Simulation summary

Crystal	Space group	Method	Result
Nb	Fd-3m	revTPSS	density of states within about 0.2 eV of the Fermi energy 0.990 states/eV per atom
Ca₂CrO₄	I4/mmm, #139	r²SCAN	density of states within about 0.2 eV of the Fermi energy 0.353 states/eV per atom; spin polarisation near the Fermi level 100 %; maximum local spin moment 1.942 Bohr magnetons
Fe₈Zn	I4/mmm, #139	vdW-DF2	density of states within about 0.2 eV of the Fermi energy 1.053 states/eV per atom; spin polarisation near the Fermi level -3.72 %; maximum local spin moment 2.220 Bohr magnetons
La₂NiIn₄Ge₂	I4/mmm, #139	vdW-DF2	density of states within about 0.2 eV of the Fermi energy 0.543 states/eV per atom